Simulation summary

| formula | space group | system | method | remark | result |
|---|---|---|---|---|---|
| trigonal Al4 C1 N3 Ti8 | P-3m1, no. 164 | -1% axial strain in the [1-100] direction | DFT-PBEsol | - | DOS near EF (about ±0.4 eV) 0.429 states/eV per atom; elastic strain energy 1.142 meV atom⁻¹; applied uniaxial stress (σ > 0 for tension) -2.908 GPa |
| triclinic Mo1 S6 V2 | P-1, no. 2 | at the lattice parameters of V2MoSe6 | rVV10 | - | DOS near EF (about ±0.4 eV) 0.547 states/eV per atom; DOS spin polarization near EF 36.70 %; maximum site-projected spin moment 0.938 μ_B |
| Ti4CoNiAl5 | Pm | -1% biaxial strain in the (010) plane | DFT (LDA) | - | DOS near EF (about ±0.4 eV) 0.617 states/eV per atom |
| tetragonal Co4 Ge1 Pt1 Si4 V2 | I4mm, no. 107 | at 7.5 GPa | DFT-PBEsol | - | DOS near EF (about ±0.4 eV) 0.661 states/eV per atom; maximum site-projected spin moment 0.000 μ_B |
| tetragonal Al1 N7 Sc6 | I4/mmm, no. 139 | at 1.5 GPa | N12 | - | DOS near EF (about ±0.4 eV) 0.035 states/eV per atom |
| orthorhombic Ni3 W1 | Pmmn, no. 59 | - | TM | - | DOS near EF (about ±0.4 eV) 0.686 states/eV per atom |
| Fe3Pb4 | C2/m | on the lattice of Fe3Sn4 | DFT (r2SCAN) | - | DOS near EF (about ±0.4 eV) 0.507 states/eV per atom; maximum site-projected spin moment 2.706 μ_B |
| Ga3Al5N7As | P3m1 | - | hybrid DFT (HSE06) | - | DOS near EF (about ±0.4 eV) 0.055 states/eV per atom |
| Sr4Pb3O10 | I4/mmm | - | DFT-PBEsol | - | DOS near EF (about ±0.4 eV) 0.387 states/eV per atom |
| rhombohedral Cr3 S4 | R-3, no. 148 | - | BEEF-vdW | doubtful: the average over energy may be far from the value at the Fermi level itself, and can even change the other way | DOS near EF (about ±0.4 eV) 0.714 states/eV per atom |
| tetragonal Ba2 Li1 O6 Pt1 | P4/mmm, no. 123 | P4/mmm atomic arrangement with 33% mixed pairs | DFT-PBEsol | - | DOS near EF (about ±0.4 eV) 0.883 states/eV per atom; ΔE relative to the Fm-3m configuration 244.0 meV atom⁻¹ |
| V9Nb2 | C2/m | - | BEEF-vdW | - | DOS near EF (about ±0.4 eV) 1.615 states/eV per atom |
| trigonal As2 Bi2 Hf3 Ti1 | P-3m1, no. 164 | P-3m1 atomic arrangement with 50% mixed pairs | hybrid DFT (HSE06) | - | DOS near EF (about ±0.4 eV) 0.275 states/eV per atom |
| monoclinic Hf1 In2 Ru8 Sc5 | P2/m, no. 10 | - | r2SCAN+SOC | - | DOS near EF (about ±0.4 eV) 0.760 states/eV per atom |
| In3Al2GaN5As | Cm | -1% uniaxial strain along [010] | DFT-PBEsol | - | DOS near EF (about ±0.4 eV) 0.096 states/eV per atom; elastic strain energy 0.789 meV atom⁻¹; applied uniaxial stress (σ > 0 for tension) -1.576 GPa |
| trigonal Pt2 Se10 Sn2 Ta1 | P-3m1, no. 164 | -0.8% axial strain in the [1-100] direction | rVV10 | - | DOS near EF (about ±0.4 eV) 0.288 states/eV per atom; elastic strain energy 0.422 meV atom⁻¹; applied uniaxial stress (σ > 0 for tension) -0.725 GPa |